Simulation summary

Q: What does GGA-PBEsol give for Ga3AlAsSb3 (Pmm2, No. 25) (-2.4% biaxial strain in the (100) plane) (remark: without LO-TO splitting)?
A: The highest zone-center phonon is 340 cm-1.

Task: estimate the PET-MAD-S 1.6+D3(BJ) (machine-learned potential) result for Cs3AuI2 (I4/mmm, No. 139).
Answer: lowest optical phonon at the zone centre (negative if imaginary) 15.29 cm⁻¹